DFT results

Within HISS, an O vacancy holding one H in amorphous In-Zn oxide (In:Zn = 1:2) (mean over sites) (remark: a learned potential made the glass; not checked against measurements) is found to have an energy of reaction per H for incorporation of H from H2 gas into the vacancy, q = 0 before and +1 after filling, EF at CBM (negative = exothermic) of -0.45 eV and an energy of reaction per H for incorporation of H from H2 gas into the vacancy, q = +2 before and +1 after filling, EF at CBM (negative = exothermic) of -0.73 eV.

Within DFT-HSE06, V_O–2H complex in low-density a-InGaZnO4 (4.75 g/cm³) (mean over sites) (remark: a learned potential made the glass; not checked against measurements) is found to have an energy of reaction per H for incorporation of H from H2 gas into the vacancy, q = 0 before and 0 after filling, EF at CBM (negative = exothermic) of 0.13 eV and an energy of reaction per H for incorporation of H from H2 gas into the vacancy, q = +2 before and 0 after filling, EF at CBM (negative = exothermic) of -0.30 eV.

an O vacancy holding one H in amorphous Ga-Zn oxide (Ga:Zn = 1:2) (mean over sites) was studied in HISS (remark: a learned potential made the glass; not checked against measurements), where its energy of reaction per H for incorporation of H from H2 gas into the vacancy, q = 0 before and +1 after filling, EF at CBM (negative = exothermic) equals 0.14 eV and its energy of reaction per H for incorporation of H from H2 gas into the vacancy, q = +2 before and +1 after filling, EF at CBM (negative = exothermic) equals -1.59 eV.

Within HISS, an O vacancy holding two H in amorphous In-Ga-Zn oxide (In:Ga:Zn = 5:1:6) (mean over sites) (remark: a learned potential made the glass; not checked against measurements) is found to have an energy of reaction per H for incorporation of H from H2 gas into the vacancy, q = 0 before and 0 after filling, EF at CBM (negative = exothermic) of 0.17 eV and an energy of reaction per H for incorporation of H from H2 gas into the vacancy, q = +2 before and 0 after filling, EF at CBM (negative = exothermic) of -0.03 eV.